Simulation summary

LaAuCu<sub>2</sub> [R3m, no. 160] | DFT-r2SCAN | lattice parameter a: 4.314 angstrom | lattice constant c: 15.07 angstrom | density ρ: 9.492 g/cm³ | mean nearest-neighbor separation: 2.687 angstrom
B<sub>4</sub>PAs<sub>2</sub>Sb [R3m, no. 160], +0.5% biaxial strain in the (11-20) plane | DFT-HSE06 | lattice parameter a: 3.426 angstrom | lattice constant c: 33.71 angstrom | density ρ: 5.042 g/cm³ | mean nearest-neighbor separation: 2.053 angstrom | shortest P–X distance (X in the first shell): 1.934 angstrom | distance from phosphorus to the furthest atom in its first coordination sphere: 2.076 angstrom
LiSrP [Cmcm, no. 63] | DFT-PBEsol | lattice parameter a: 4.346 angstrom | length of lattice vector b: 7.525 angstrom | lattice constant c: 7.913 angstrom | density ρ: 3.222 g/cm³ | mean nearest-neighbor separation: 2.737 angstrom | average distance d<sub>avg</sub> from Sr to the 12 nearest atoms: 3.195 angstrom
InSiS<sub>3</sub> [P-31m, no. 162], -1% biaxial strain in the (0001) plane | HSE06+D3 | lattice parameter a: 6.126 angstrom | lattice constant c: 6.728 angstrom | density ρ: 3.631 g/cm³ | mean nearest-neighbor separation: 2.227 angstrom | shortest In–X distance (X in the first shell): 2.647 angstrom | distance from indium to the furthest atom in its first coordination sphere: 2.647 angstrom
Sc<sub>3</sub>S<sub>2</sub> [R-3m, no. 166] | DFT-r2SCAN | lattice parameter a: 3.593 angstrom | lattice constant c: 26.30 angstrom | density ρ: 3.373 g/cm³ | mean nearest-neighbor separation: 2.587 angstrom | shortest S–X distance (X in the first shell): 2.583 angstrom | distance from sulfur to the furthest atom in its first coordination sphere: 2.594 angstrom
TiP-type MoC, at 8 GPa | DFT-r2SCAN | lattice parameter a: 2.889 angstrom | lattice constant c: 11.28 angstrom | density ρ: 8.793 g/cm³ | mean nearest-neighbor separation: 2.178 angstrom | shortest C–X distance (X in the first shell): 2.171 angstrom | distance from carbon to the furthest atom in its first coordination sphere: 2.198 angstrom; vs measured: MoC (hexagonal) at ambient pressure: density = 8.78 g/cm³; MoC (γ', TiP type, P63/mmc) at ambient pressure: a = 2.932, c = 10.97 Å (probably stabilised by oxygen or other impurities)
TiNbMoCu [F-43m, no. 216] | DFT-r2SCAN | lattice parameter a: 6.286 angstrom | density ρ: 8.031 g/cm³ | mean nearest-neighbor separation: 2.722 angstrom | shortest Nb–X distance (X in the first shell): 2.722 angstrom | distance from niobium to the furthest atom in its first coordination sphere: 2.722 angstrom
InAl4N2P3 [R3m] | DFT-r2SCAN | lattice parameter a: 3.650 angstrom | lattice constant c: 44.86 angstrom | density ρ: 3.308 g/cm³ | mean nearest-neighbor separation: 2.110 angstrom | shortest N–X distance (X in the first shell): 1.872 angstrom | distance from nitrogen to the furthest atom in its first coordination sphere: 1.885 angstrom